SnHfSiO6 in P1, triclinic, on the lattice of GeHfSiO6; DFT-r2SCAN; computed smallest direct gap: 4.056 eV